Calculated properties

Compound; Case; Theory; Remark; Log10 of the rate constant in cm³ molecule⁻¹ s⁻¹ (100 °C, high-pressure limit); Log10 of the rate constant in cm³ molecule⁻¹ s⁻¹ (200 °C, high-pressure limit); Log10 of the rate constant in cm³ molecule⁻¹ s⁻¹ (300 °C, high-pressure limit); Log10 of the rate constant in cm³ molecule⁻¹ s⁻¹ (400 °C, high-pressure limit)
gas-phase reaction RuO4 + Si(OOH)(OSiH3)3 → RuO3(OOSi(OSiH3)3)(OH); "second reactant: a molecular model of a hydroperoxide; surface modeled: silica"; transition-state theory with Eckart tunneling on ωB97M-V//ωB97X-D3(BJ); not checked against measurements; -29.8; -26.8; -24.9; -23.5
gas-phase reaction RuCp2 + Si(CH3)(OSiH3)3 → Ru(CH3)Cp + Si(OSiH3)3(cyclo[CHCHCHCHCH]); "second reactant: a molecular model of a methyl; surface modeled: a low-k organosilicate"; transition-state theory with Eckart tunneling on PBE0-D3(BJ)//ωB97X-D3(BJ); "not checked against measurements; another of the model's groups binds in the highest saddle, which may lie too low; part of the path wasn't followed, so the barrier may be higher"; -62.8; -53.0; -46.5; -41.9